Simulation summary

gaseous SnH3(OH), name: trihydrido(hydroxo)tin | ωB97X-D3(BJ) | zero point energy (ZPE) 0.914 eV | harmonic frequency of the softest vibrational mode 154 cm-1 | highest ν_harm 3911 cm-1
gaseous AlH(OH), name: hydrido(hydroxo)aluminium | ωB97X-D3(BJ) | zero point energy (ZPE) 0.512 eV
gaseous Fe(chd)(CO)2⁺, doublet, cation of: dicarbonyl(1,3-cyclohexadiene)iron | ωB97X-D3(BJ) | zero point energy (ZPE) 3.889 eV
gaseous PhOMe⁻, doublet, in loosely held pieces, anion of: anisole | ωB97X-D3(BJ) (remark: the ion is at best metastable) | zero point energy (ZPE) 3.347 eV
gaseous SO3, name: sulfur trioxide | ωB97X-D3(BJ) | zero point energy (ZPE) 0.349 eV
gaseous EtCHO, name: propanal | ωB97X-D3(BJ) | zero point energy (ZPE) 2.315 eV
gaseous SiCl3(dmp)⁺, doublet, cation of: trichloro(3-dimethylaminopropyl)silane | ωB97X-D3(BJ) | zero point energy (ZPE) 4.751 eV
gaseous SnMe3(SiH3)⁺, doublet, cation of: trimethyl(silyl)tin | ωB97X-D3(BJ) | zero point energy (ZPE) 3.601 eV
gaseous Rh(CNMe)⁻, singlet, anion of: (methyl isocyanide)rhodium | ωB97X-D3(BJ) | zero point energy (ZPE) 1.261 eV | harmonic frequency of the softest vibrational mode 72 cm-1 | highest ν_harm 3070 cm-1
gaseous GeH(OMe)3, name: trimethoxygermane | ωB97X-D3(BJ) | zero point energy (ZPE) 3.685 eV
gaseous TaCl4(SMe)⁻, doublet, anion of: tetrachloro(methanethiolato)tantalum | ωB97X-D3(BJ) | zero point energy (ZPE) 1.202 eV
gaseous WMe6, name: hexamethyltungsten | ωB97X-D3(BJ) | zero point energy (ZPE) 5.950 eV
gaseous CuCp(py), name: (cyclopentadienyl)(pyridine)copper | ωB97X-D3(BJ) | zero point energy (ZPE) 4.751 eV
gaseous CF3CHF, name: 1,2,2,2-tetrafluoroethyl radical | ωB97X-D3(BJ) | zero point energy (ZPE) 0.855 eV | harmonic frequency of the softest vibrational mode 84 cm-1 | highest ν_harm 3246 cm-1
gaseous Ta(NtBu)Br3⁻, doublet, anion of: tribromo(tert-butylimido)tantalum | ωB97X-D3(BJ) | zero point energy (ZPE) 3.502 eV
gaseous Ta(NtBu)(OH)3⁻, doublet, anion of: (tert-butylimido)trihydroxotantalum | ωB97X-D3(BJ) (remark: the ion is at best metastable) | zero point energy (ZPE) 4.483 eV
gaseous HfBr(NMe2)3, name: bromotris(dimethylamido)hafnium | ωB97X-D3(BJ) | zero point energy (ZPE) 6.715 eV
gaseous GeCl2(NH2)2⁺, doublet, cation of: diaminodichlorogermane | ωB97X-D3(BJ) | zero point energy (ZPE) 1.477 eV
gaseous NbBr2⁻, quintet, anion of: niobium dibromide | ωB97X-D3(BJ) (remark: a ground state's spin is unsure) | zero point energy (ZPE) 0.027 eV
gaseous B(OiPr)2, name: diisopropoxoboron | ωB97X-D3(BJ) | zero point energy (ZPE) 5.490 eV
gaseous ZrCpBr3, name: tribromo(cyclopentadienyl)zirconium | ωB97X-D3(BJ) | zero point energy (ZPE) 2.406 eV
gaseous Hf(EtCp)(NMe2)2⁻, singlet, anion of: bis(dimethylamido)(ethylcyclopentadienyl)hafnium | ωB97X-D3(BJ) (remark: more diffuse functions might bind the anion more) | zero point energy (ZPE) 8.188 eV
gaseous MgI2⁻, doublet, anion of: magnesium diiodide | ωB97X-D3(BJ) | zero point energy (ZPE) 0.036 eV
gaseous MoO2MeCl⁻, doublet, anion of: chloro(methyl)dioxomolybdenum | ωB97X-D3(BJ) | zero point energy (ZPE) 1.159 eV | harmonic frequency of the softest vibrational mode 122 cm-1 | highest ν_harm 3120 cm-1
gaseous SiOClBr⁻, doublet, anion of: bromochlorooxosilicon | ωB97X-D3(BJ) | zero point energy (ZPE) 0.158 eV
gaseous ZnClBr, name: bromochlorozinc | ωB97X-D3(BJ) | zero point energy (ZPE) 0.059 eV
gaseous MoClBr, name: bromochloromolybdenum | ωB97X-D3(BJ) | zero point energy (ZPE) 0.047 eV
gaseous ZrCl3(NH2), name: amidotrichlorozirconium | ωB97X-D3(BJ) | zero point energy (ZPE) 0.766 eV | harmonic frequency of the softest vibrational mode 43 cm-1 | highest ν_harm 3654 cm-1
gaseous La(SH), name: (sulfanyl)lanthanum | ωB97X-D3(BJ) | zero point energy (ZPE) 0.198 eV
gaseous Au(N2)⁺, singlet, rearranged, cation of: (dinitrogen)gold | ωB97X-D3(BJ) | zero point energy (ZPE) 0.197 eV
gaseous ZnEtBr⁺, doublet, cation of: bromo(ethyl)zinc | ωB97X-D3(BJ) | zero point energy (ZPE) 1.711 eV
gaseous Mn(CO)⁻, quintet, anion of: carbonylmanganese | ωB97X-D3(BJ) | zero point energy (ZPE) 0.159 eV